DFT results

- barium aluminum selenide (BaAl2Se4) in Cccm, orthorhombic: r²SCAN magnetic moment per atom 0.00 μB/atom